Simulation summary

In experiments on LiAl(PO4)(OH) (P-1), the refractive index is 1.629 (at 589 nm, middle principal value). DFT (r2SCAN) gives montebrasite (LiAl(PO4)(OH)) (lattice parameters and atomic positions from r2SCAN+rVV10) (remark: of the electrons alone, at long wavelengths) a refractive index (RI) of 1.63 and a linear birefringence of 0.0292.

hybrid DFT (HSE06) predicts that strontium copper oxychloride (#139) (using the r²SCAN-relaxed structure) (remark: on the structure from r²SCAN, of the electrons alone, at long wavelengths) has a refractive index (RI) of 1.93 and a linear birefringence of 0.141.

When PbO (P4/nmm) is measured, the refractive index is 2.61 (litharge) and the size of the birefringence is 0.13 (litharge, at 671 nm, ordinary minus extraordinary index, Li light). DFT-PBE predicts that lead(II) oxide (#129) (remark: of the electrons alone, at long wavelengths) has a refractive index (RI) of 2.36 and a linear birefringence of 0.105.

Experiment gives Mg(OH)2 (P-3m1) a refractive index of 1.566 (brucite, single crystal, at 589 nm, mean of principal indices) and a size of the birefringence of 0.021 (brucite). r2SCAN+D3 gives brucite (magnesium hydroxide) (remark: of the electrons alone, at long wavelengths) a refractive index (RI) of 1.59 and a linear birefringence of 0.00359.